Calculated properties

PtLa2BaO5 in P4/mbm (element: Ba) was studied in PBEsol, harmonic, where its one-dimensional root mean square displacement of barium atoms at 298 K (PBEsol) equals 0.105 Å.

Ru2MgY2 in I4/mmm was studied in r2SCAN, where its width of the hyperbolic energy window equals 0.00 eV, its CIE 1976 a,b chroma equals 5, its CIELAB L* equals 78, its red–green coordinate a* equals -2, its CIELAB b* equals 5 and its minimum plasma frequency over polarization directions equals 4.27 eV.

VTl2O2F3 in Cm was studied in r2SCAN, where its magnetic moment equals 0.0 Bohr magnetons per atom.

SnHgBi2F5 in P-1 was studied in r2SCAN, where its calculated bandgap equals 0.6 eV.